DFT results

Crystal	Case	Functional	Remark	Peak cross-section of the O K-edge absorption (1st of 2 peaks) [Mb]	Peak cross-section of the O K-edge absorption (2nd of 2 peaks) [Mb]
amorphous InGaZnO₄	O atom (of a hydroxyl; neighbours Ga at 1.98 Å (which has 5 O), In at 2.21 Å (5 O), In at 2.54 Å (6 O); H at 0.975 Å; 0.98 Å from the defect) at interstitial H (charge +1; as a hydroxyl; nearest metals Ga at 2.5 Å, In at 2.7 Å, In at 2.8 Å, Ga at 3.1 Å and In at 3.1 Å), 1 eV broadening applied, energy calibrant: measured ZnO peak	r²SCAN with half a core hole	not checked against measurements; a learned potential made the glass	1.44	0.55